Computed values

| Crystal | Space group | System | Functional | Remark | Result |
|---|---|---|---|---|---|
| CuMoTe2S6 | P1, no. 1 | - | r2SCAN+rVV10 | - | density 4.17 g/cm³; energy above competing phases 50 meV/atom; states at Fermi level 0.14 per eV per atom |
| TiGe2N4 | I-42d | - | DFT-r2SCAN | - | calculated band gap 2.5 eV |
| gallium tungsten nitride (Ga3WN5) | P21, no. 4 | - | DFT-r2SCAN | - | calculated least direct gap 1.66 eV |
| vanadium tungsten nitride (VWN3) | Fddd, no. 70 | - | DFT-r2SCAN | - | calculated band gap 0.0 eV |
| MgZrCu4 intermetallic | F-43m, no. 216 | - | DFT-r2SCAN | - | shear modulus 61 GPa; Young's modulus 159 GPa |
| CsMn4SbS3 | Cmcm | (010) surface, another cut | DFT-r2SCAN | may be polar | surface energy 0.4 J/m2 |
| K2BC3N3 | Fdd2, no. 43 | - | DFT-HSE06 | - | calculated least direct gap 3.44 eV |
| CaMnBeP2 | P4/nmm | (103) surface | DFT-r2SCAN | - | surface energy 0.6 J/m2 |
| Cs4(OCN)Cl3 | I4mm, no. 107 | - | DFT-r2SCAN | - | net moment 0.0 μB/atom |
| MgSi5 | P3 | - | DFT-r2SCAN | - | calculated band gap 0.0 eV |
| gadolinium oxide (Gd4O5) | P-3m1, no. 164 | - | DFT-r2SCAN | - | energy of formation -3.4 eV/atom |
| lanthanum zirconium oxide (La2ZrO5) | C2/m, no. 12 | - | DFT-r2SCAN | - | volume 16 Å³/atom |